Calculated properties

formula & space group & method & volume [Å³/atom] \\
\hline
rhombohedral Ge1 Se3 Tb1 & R$\bar{3}$ & r²SCAN+D4 & 27.8 \\